Computed values

CaAg2Zn2 (space group I4/mmm), neutral Ag vacancy, 25-atom cell by r2SCAN+D3(BJ)-ATM => density of states within about 0.4 eV of the Fermi level 0.428 states/eV per atom
Ni1 Si11 Zr12 (space group Imm2, #44) by SOGGA => density of states within about 0.4 eV of the Fermi level 0.453 states/eV per atom
tetragonal tin monoxide, tin-site thallium, Tl doping level: 5% by rVV10 => density of states within about 0.4 eV of the Fermi level 0.094 states/eV per atom
TaSi2 (tantalum disilicide) (space group P3_112, #151), silicon-site molybdenum, sublattice concentration 1/18 by r2SCAN+SOC => density of states within about 0.4 eV of the Fermi level 0.329 states/eV per atom
Zr5AlSb3 (space group P63/mcm), Sn substituting for Al, 1 in 4 by DFT-r2SCAN => density of states within about 0.4 eV of the Fermi level 0.439 states/eV per atom
Pd2Si (palladium silicide) (space group P31m, #157), silicon-site arsenic (site 2 of 2), sublattice concentration 1/9 by DFT-PBEsol => density of states within about 0.4 eV of the Fermi level 0.197 states/eV per atom
C1 Ge2 Si1 (space group R3m, #160), silicon-site gallium (next to 3 C and 1 Si), Ga doping level: 25% by DFT-r2SCAN => density of states within about 0.4 eV of the Fermi level 0.145 states/eV per atom
MgCu3O4 (space group Pm-3m) by WC => density of states within about 0.4 eV of the Fermi level 0.530 states/eV per atom
Al1 Sn1 Ti2 (space group P4/mmm, #123), titanium-site hafnium, sublattice concentration 1/16 by DFT-r2SCAN => density of states within about 0.4 eV of the Fermi level 0.663 states/eV per atom
Co2 Fe3 Ge1 Mn6 (space group Cmmm, #65) by DFT-PBEsol => density of states within about 0.4 eV of the Fermi level 1.033 states/eV per atom, spin polarisation near the Fermi level 53.00 %, largest spin moment on one atom 2.375 μB, energy of mixing from Mn6Co5Ge and Mn6Fe5Ge in the Cmmm structure 13.24 meV/atom
TaRhNi4 (space group F-43m), neutral Rh-on-Ni antisite, 24-atom cell by DFT (LDA) => density of states within about 0.4 eV of the Fermi level 1.061 states/eV per atom
Ca12GaAu15 (space group R-3) by HSE03 => density of states within about 0.4 eV of the Fermi level 0.393 states/eV per atom
B2 In3 Rh6 Sn2 (space group P-62m, #189), neutral tin-on-indium antisite defect, 26-atom simulation cell by r2SCAN+SOC => density of states within about 0.4 eV of the Fermi level 0.305 states/eV per atom
δ′-dititanium nitride, titanium-site silicon, Si doping level: 2.78% by TM => density of states within about 0.4 eV of the Fermi level 0.485 states/eV per atom
Ca5 S8 Y3 (space group R-3m, #166), neutral missing calcium atom (site 2 of 3), 32-atom simulation cell by DFT-r2SCAN => density of states within about 0.4 eV of the Fermi level 0.235 states/eV per atom
P1 S2 Y3 (space group P-3m1, #164), neutral phosphorus self-interstitial, 24-atom simulation cell by DFT-r2SCAN => density of states within about 0.4 eV of the Fermi level 0.252 states/eV per atom